Computed values

According to DFT-HSE06, a Ta substitutional on Al (TaAl) in wurtzite AlN (charge +1, spin 1/2, about Cs symmetry, nucleus: Ta with 5 N at 1.96 to 2.78 Å, part of the defect and with the most spin) (remark: transition-metal guests' couplings missed their lab check; much of the isotropic part may be the PAW potential's error; the PAW potential made test molecules' isotropic parts too large; the orbital term is left out, and may be large; the isotropic part lacks core polarization; in a test radical the isotropic part was over 25% off the all-electron value) has a principal ¹⁸¹Ta hyperfine value (smallest in size) of -230 MHz, a principal ¹⁸¹Ta hyperfine value (middle in size) of -315 MHz and a principal ¹⁸¹Ta hyperfine value (largest in size) of -456 MHz. At the RPBE on rescaled r2SCAN geometries level, N at a vacancy trap on the C sublattice of cubic NbC in Fm-3m, No. 225 (remark: not checked against measurements) shows a log10 of the vacancies per host atom needed to trap half of the N (100 °C) of -60.3, a log10 of the vacancies per host atom needed to trap half of the N (400 °C) of -32.9 and a log10 of the vacancies per host atom needed to trap half of the N (800 °C) of -20.3.